Crystal	Symmetry	Functional	Remark	Formation energy from the elements [eV per atom]
Pt5PdGe2Si	Amm2, no. 38	SevenNet-0 (machine-learned potential)	-	-0.51
Ta2IrCo3	R-3m	DFT (LDA)	doubtful: it includes the strain energy of another functional's geometry	-0.29
In7PAs4Sb2	R3m, no. 160	DFT-r2SCAN	-	-0.31
TaNi6In	P-6m2, no. 187	DFT-PBEsol	-	-0.22
Eu2Cu2SiGe	P-6m2	SevenNet-0 (machine-learned potential)	-	-0.48
TiMoP	Pmmn	DFT-r2SCAN	doubtful: it includes the strain energy of another functional's geometry	-0.77
Cd7S2Se3Te2	R3m	DFT-r2SCAN	-	-0.69
CaSc2Pd3	P4/mmm, no. 123	DFT-r2SCAN	-	-0.87
InSbS3	C2/m, no. 12	r2SCAN+rVV10	doubtful: it includes the strain energy of another functional's geometry	-0.51
YZnBC	P4/nmm, no. 129	DFT-PBEsol	-	-0.33
YMgAl	Imma, no. 74	MS2	-	-0.31
Ta2SiC	Immm, no. 71	DFT-PBEsol	-	-0.22
LaAlSe2	Pmn2_1, no. 31	DFT-PBEsol	-	-1.36
Hf2PdN	P6_3/mmc, no. 194	mBEEF	-	-1.19
Ba2LuPdO6	Fm-3m	r2SCAN+rVV10	-	-2.47
ZrNiCuSi2	I-4m2, no. 119	DFT-r2SCAN	-	-0.70